First-principles data

Crystal & System & Functional & ¹³C isotropic hyperfine parameter a_iso [MHz] & Axial component b of the carbon-13 hyperfine tensor (A∥ = a + 2b) [MHz] & Spin-up minus spin-down electron count in the atom's Voronoi cell [electrons] \\
\hline
4H-CSi & (V_C + H_i) complex, 4H polytype, charge 0, spin 1/2, on the quasi-cubic site of C, about Cs symmetry, nucleus: C with 4 Si at 1.88 to 1.91 Å, 4.82 Å from the atom with the most spin & PBEsol on HSE06 geometries & 25.0 & 3.53 & 0.043 \\